Simulation summary

We ran PBEsol on a substitutional Fe dopant in W (wolfram) [Im-3m, no. 229] and found that its local magnetic moment of the Fe defect atom along the cell's is 2.19 μB.
When Pd5Bi2 [C2/m, no. 12] (crystal structure from r²SCAN, cell edges b, c, a in order of increasing length) is calculated with r2SCAN+SOC + Boltzmann transport with a constant relaxation time (remark: the same calculation in r2SCAN missed its lab check on Hall coefficients for a constant mean free path), the ordinary weak-field Hall coefficient at 295 K (negative if electron-like) (averaged over directions) is 1.42 ×10⁻¹⁰ m³/C.
We ran transition-state theory on rev-vdW-DF2//r2SCAN+rVV10 (no better than guessing on published processes) on the initial uptake of HfCl4 with no inhibitor on clean Cu(111) vs. amorphous SiO2 with 4.1 OH/nm² (at 10 Pa precursor) (remark: this method missed its lab check on sticking probabilities; first steps on ideal surfaces, not a film's selectivity; one patch of a glass that a learned potential made; the limits are for a further step that takes 1 s or no time; the slab has a lower form; this approach missed its lab check on selectivity) and found that its lower limit of log10 of the uptake rate on Cu(111) over that on SiO2 (150 °C) is -8.7, its lower limit of log10 of the uptake rate on Cu(111) over that on SiO2 (250 °C) is -9.8, its lower limit of log10 of the uptake rate on Cu(111) over that on SiO2 (350 °C) is -10.1, its upper limit of log10 of the uptake rate on Cu(111) over that on SiO2 (150 °C) is 0.1, its upper limit of log10 of the uptake rate on Cu(111) over that on SiO2 (250 °C) is 0.4 and its upper limit of log10 of the uptake rate on Cu(111) over that on SiO2 (350 °C) is 0.9.
We ran PBE0-D3(BJ)/SMD//B3LYP-D4 on the wet-etch step in which HF in water breaks the Si-Br bond of SiH3-Br (3 additional explicit H₂O, etchant at 1 mol L⁻¹, associative reaction path) (remark: this method missed its lab check) and found that its Gibbs energy barrier at 25 °C (largest rise from the reactants or any minimum reached first) is 25.8 kJ/mol and its log10 of the Eyring rate per bond in s⁻¹ (25 °C, 1 mol/L of etchant) is 8.3.